Simulation summary

crystal, symmetry, case, method, remark, result, measured
HgCdSTe, P3m1, -, DFT-r2SCAN, -, lowest zone-centre optic mode frequency (negative when imaginary) 20.13 cm⁻¹, -
SnO₂, P3₂21, -, DFT-PBEsol, -, lowest zone-centre optic mode frequency (negative when imaginary) 96.28 cm⁻¹; mean electronic dielectric constant ε∞ 3.971, "SnO2 (rutile, P42/mnm): electronic permittivity = 4"
ordered In₀.₅Al₀.₅P, P3m1, -, DFT-PBEsol, -, lowest zone-centre optic mode frequency (negative when imaginary) 72.74 cm⁻¹; mean electronic dielectric constant ε∞ 9.404, -
cubic ZrBaO₃, -, under uniaxial strain of -1.2% in the [111] direction, rigid-ion Morse (force field), -, lowest zone-centre optic mode frequency (negative when imaginary) 133.2 cm⁻¹, -
K3Cl2Br, P-3m1, -, DFT-PBE, -, lowest zone-centre optic mode frequency (negative when imaginary) 79.15 cm⁻¹, -
GeSi₂O₆, C2, -, PET-OMat-S (machine-learned potential), -, lowest zone-centre optic mode frequency (negative when imaginary) 120.4 cm⁻¹, -
tetragonal GaAgS₂, -, -, DFT-PBEsol, -, lowest zone-centre optic mode frequency (negative when imaginary) 34.96 cm⁻¹, -
Co₃Hf₃Ge₂Si, P-6, -, PET-OMat-S (machine-learned potential), -, lowest zone-centre optic mode frequency (negative when imaginary) 57.40 cm⁻¹, -
Al2O3, R3m, "-3% biaxial strain in the (0001) plane, other dimensions held", DFT-PBE, -, lowest zone-centre optic mode frequency (negative when imaginary) 223.2 cm⁻¹, -
ordered Cd₀.₁₂₅Zn₀.₈₇₅S, P3m1, -, DFT-PBE, -, lowest zone-centre optic mode frequency (negative when imaginary) 29.28 cm⁻¹, -
Ag5InSbO6, P312, -, MACE-MPA-0 (machine-learned potential), -, lowest zone-centre optic mode frequency (negative when imaginary) 36.37 cm⁻¹, -
TiZr₂HfS₈, I-42m, -, DFT-r2SCAN, -, lowest zone-centre optic mode frequency (negative when imaginary) -39.22 cm⁻¹, -
Mg₃P₂, Pn-3m, -, DFT-PBE, -, lowest zone-centre optic mode frequency (negative when imaginary) -27.29 cm⁻¹; birefringence n∥ − n⊥ relative to the optic axis 0.000, -
In₃PSb₂, I-4m2, -, DFT-r2SCAN, -, lowest zone-centre optic mode frequency (negative when imaginary) 39.88 cm⁻¹, -
PtZrS₄, P2/m, "+3% [001] uniaxial strain, lateral dimensions fixed", PBE+D3(BJ), -, lowest zone-centre optic mode frequency (negative when imaginary) -120.5 cm⁻¹, -
B₂NP, P-6m2, -, PBE+D3(BJ), -, lowest zone-centre optic mode frequency (negative when imaginary) -209.8 cm⁻¹, -
BiSbSTe₂, -, atomically thin sheet, DFT-PBE, -, lowest zone-centre optic mode frequency (negative when imaginary) 40.50 cm⁻¹, -
MgHfSi2O7, C2, -, DFT-PBE, -, lowest zone-centre optic mode frequency (negative when imaginary) 86.27 cm⁻¹, -
SbAlPAs, P3m1, -, DFT-PBEsol, -, lowest zone-centre optic mode frequency (negative when imaginary) 36.34 cm⁻¹, -
MoZrO₅, Pm, -, DFT-PBEsol, -, lowest zone-centre optic mode frequency (negative when imaginary) -240.2 cm⁻¹, -
SnTi₂Ba₃O₉, P4/mmm, -, SevenNet-l3i5 (machine-learned potential), -, lowest zone-centre optic mode frequency (negative when imaginary) -273.2 cm⁻¹, -
SiO₂, P2₁3, -, DFT-PBE, -, lowest zone-centre optic mode frequency (negative when imaginary) -28.77 cm⁻¹; mean electronic dielectric constant ε∞ 2.184; isotropically averaged refractive index n(λ → ∞) 1.478; birefringence n∥ − n⊥ relative to the optic axis 0.000, "SiO2 (amorphous): electronic permittivity = 2.25; SiO2 (quartz, P3121): refractive index = 1.55 (average index), size of the birefringence = 0.009 (amethyst quartz)"
2H-InAs, -, +1% (0001) biaxial strain, DFT-PBEsol, -, lowest zone-centre optic mode frequency (negative when imaginary) 38.01 cm⁻¹, -
SnPtAlLi, F-43m, -, MACE-MPA-0 (machine-learned potential), -, lowest zone-centre optic mode frequency (negative when imaginary) 90.79 cm⁻¹, -
SnSi₁₁, P-4m2, +3% (001) biaxial strain, PET-OMat-S (machine-learned potential), -, lowest zone-centre optic mode frequency (negative when imaginary) 69.09 cm⁻¹, -
alpha-GeTe, R3m, "-1.5% biaxial strain in the (11-20) plane, other dimensions held", DFT-PBEsol, -, lowest zone-centre optic mode frequency (negative when imaginary) 68.53 cm⁻¹, -
NaI, Fm-3m, -4.5% uniaxial strain along [111], PBE+D3, -, lowest zone-centre optic mode frequency (negative when imaginary) 124.8 cm⁻¹, -
HfHgCO, P3m1, -, MACE-MPA-0 (machine-learned potential), -, lowest zone-centre optic mode frequency (negative when imaginary) 25.05 cm⁻¹, -
ordered ZnS₀.₅Se₀.₅, P3m1, -, DFT-r2SCAN, -, lowest zone-centre optic mode frequency (negative when imaginary) 62.66 cm⁻¹, -
NiPtFeMn, P4mm, -, PET-OMat-S (machine-learned potential), -, lowest zone-centre optic mode frequency (negative when imaginary) 100.7 cm⁻¹, -
TiNbSr₂O₆, P4/mmm, -, DFT-PBE, -, lowest zone-centre optic mode frequency (negative when imaginary) 83.94 cm⁻¹, -
Fe3Pt2Mn3, P-4m2, -, PET-OMat-S (machine-learned potential), not the ground state, lowest zone-centre optic mode frequency (negative when imaginary) 91.62 cm⁻¹, -